Formula; Symmetry; System; Functional; Remark; Result
TaMnFe3Ge; P63mc; (10-11) surface; r2SCAN+rVV10; -; E_surf 2.62 J/m^2
InCrO4; Cmcm; -; r2SCAN+U; -; K0 82 GPa
LiSrCuO₂; #15; spin polarisation off; DFT (r2SCAN); -; average volume per atom 13.5 Å³/atom
NbO(PO4); C2/m; -; hybrid DFT (HSE06); -; computed min. direct gap 4.65 eV
Gd₂MgO₄; #164; -; DFT (r2SCAN); -; E_f -3.45 eV atom⁻¹
Cs₂RbNbSe₄; #36; -; HSEsol; -; computed bandgap 2.81 eV
FeIr3; I-43m; (321) surface; DFT (r2SCAN); -; E_surf 2.73 J/m^2
BeGe₂Sb₂; #12; -; DFT (r2SCAN); -; average volume per atom 24.8 Å³/atom
YBiCoO₆; #149; -; r2SCAN+U+rVV10; -; "largest atom-resolved magnetic moment 0.96 μB; spontaneous magnetization 0.00 T; min(E_non-FM) − EFM -6 meV per magnetic atom"
(0001)-oriented Ni₄RhIn surface; #156; -; DFT (r2SCAN); -; E_surf 1.57 J/m^2
Nb₂Fe₃Ge; #194; -; r2SCAN+rVV10; -; "ρ_calc 8.59 g/cm3; energy above the convex hull of competing phases 12 meV/atom; cohesive energy per atom 5.65 eV atom⁻¹; density of states at the Fermi energy 0.84 per eV per atom"
LuCr₂Ga₄; #139; -; DFT (r2SCAN); -; total magnetic moment per atom 0.00 μB per atom
nickel(II) metavanadate (NiV₂O₆); #14; -; DFT (r2SCAN); -; "elastic shear modulus 62 GPa; elastic modulus 160 GPa"
Zr₂AuIn₂; #115; -; DFT (r2SCAN); -; E_f -0.53 eV atom⁻¹
BiSnCl₅; #14; -; r2SCAN+rVV10; -; average volume per atom 28.6 Å³/atom
FeRuSi₂; #4; -; DFT (r2SCAN); -; E_f -0.45 eV atom⁻¹
Fe₂AlVO₆; #33; -; r2SCAN+U; -; E_f -2.31 eV atom⁻¹
bixbyite-type chromium sesquioxide; -; -; r2SCAN+U; -; total magnetic moment per atom 1.20 μB per atom
ZnTa₂N₄; #122; -; DFT (r2SCAN); -; E_f -1.00 eV atom⁻¹
pentlandite-type Co₉Se₈; -; -; DFT (r2SCAN); the magnetic order is undecided; "largest atom-resolved magnetic moment 1.28 μB; spontaneous magnetization 0.02 T; absolute value of the spin polarization at EF 19 %"
In₅Al₇O₁₈; #17; -; hybrid DFT (HSE06); -; E_f -2.47 eV atom⁻¹
ZrV₄As₂; #136; -; DFT-PBEsol; -; "ρ_calc 7.05 g/cm3; energy above the convex hull of competing phases 168 meV/atom; density of states at the Fermi energy 0.73 per eV per atom"
CoCrZrO₅; #14; -; r2SCAN+U; -; E_f -2.46 eV atom⁻¹
Cu₂ZrO₄; #3; -; DFT (r2SCAN); -; total magnetic moment per atom 0.00 μB per atom
calcium dicarbide (CaC₂); #2; (121̄)-oriented surface; DFT (r2SCAN); -; E_vac − E_VBM 3.24 eV
In₃Ge₂; #164; -; DFT (r2SCAN); -; E_f 0.07 eV atom⁻¹
FeCoPd4Be6; P4/mmm; -; DFT (r2SCAN); -; total magnetic moment per atom 0.00 μB per atom
MnAlSn; #63; -; DFT (r2SCAN); -; "ρ_calc 6.14 g/cm3; energy above the convex hull of competing phases 185 meV/atom; cohesive energy per atom 3.39 eV atom⁻¹; density of states at the Fermi energy 0.45 per eV per atom"
ordered Sr₀.₅Ca₀.₅S; #141; -; hybrid DFT (HSE06); -; computed bandgap 3.45 eV
LaFeN2; P3121; -; DFT (r2SCAN); -; average volume per atom 14.8 Å³/atom
MgTiNb₂; #225; -; DFT (r2SCAN); -; E_f 0.34 eV atom⁻¹
Mn₄OsIr₂Ga; #119; -; DFT (r2SCAN); -; "ρ_calc 12.93 g/cm3; energy above the convex hull of competing phases 118 meV/atom; cohesive energy per atom 5.01 eV atom⁻¹; density of states at the Fermi energy 0.55 per eV per atom"